Calculated properties

With r²SCAN+rVV10, we obtain for C(111) (Fd-3m)/CaCd₂As₂(0001) (P-3m1) a shortest distance across of 2.15 Å.
Calculations on Pd₂B(110) (Pnnm)/HgCdO₂(100) (C2/m) with r²SCAN+rVV10 yield a shortest distance across of 1.31 Å and an interface dipole of -0.26 eV.
Calculations on HoHg(100) (Pm-3m)/Sr₃SiO₅(101) (P4/ncc) with r²SCAN+rVV10 yield a shortest distance across of 2.06 Å and an interface dipole of 1.66 eV.
With r²SCAN+rVV10, we obtain for TiAlN₂(110) (P4/mmm) [rock salt (100)]/Sr₂Si(001) (Pnma) a shortest distance across of 2.37 Å and an interface dipole of 0.51 eV.